{"compound": "MgGa2Te4", "space_group": "I-4", "method": "PET-OMat-S (machine-learned potential)", "bulk modulus [GPa]": 25}